tetragonal strontium gallium tantalate [I4/m], (001)-plane biaxial strain: +1%, cell clamped out of plane | HSE06@PBE | computed energy gap: 5.86 eV
tetragonal MnNV [I-4m2] | r2SCAN (remark: doubtful) | computed energy gap: 0.00 eV